Computed values

## hexagonal zirconium in #194, interstitial Fe diffusion
optB86b-vdW on r2SCAN geometries results
remark: not checked against measurements
formation energy of the highest transition state for Fe migration, referenced to bulk Fe: 1.19 eV

## HfB2 in P6/mmm, Mg migration by the interstitial mechanism
RPBE on r2SCAN geometries results
remark: not checked against measurements; may not be converged with the cell's size
formation energy of the highest transition state for Mg migration, referenced to bulk Mg: 13.61 eV